Computed values

Calculations on intermetallic K2LiLuBi2 (space group Ibam, #72) with r2SCAN+rVV10 yield a main component V_zz of the EFG tensor at Bi of 23.1 ×10²¹ V/m², an EFG asymmetry parameter η at the Bi site of 0.07, a Bi NQCC (absolute value) of 236 MHz and a highest nuclear quadrupole resonance frequency of bismuth of 39.3 MHz. With r²SCAN, we obtain for YCuHfS4 (space group Imma) an Y 4d orbital occupancy per atom of 1.8, a Cu 3d orbital occupancy per atom of 9.7, an occupied Cu 3d band center relative to the valence band maximum of -1.40 eV, a Hf 5d orbital occupancy per atom of 2.6, a S 3p orbital occupancy per atom of 4.7 and an occupied S 3p band center relative to the valence band maximum of -3.25 eV. Calculations on Eu2Zn(BO3)2 (space group C2/m) with r2SCAN shifted to the HSE06 gap yield a n_c(589 nm) of 1.95, a refractive index n_b at 589 nm of 1.97 and a refractive index n at 589 nm for polarisation normal to (100) of 2.07. With HSE, we obtain for ZnSbO2Br (space group P21/m) a theoretical E_g (direct) of 4.24 eV, a theoretical E_g^SOC of 3.51 eV and a theoretical min. direct gap (incl. SOC) of 4.17 eV.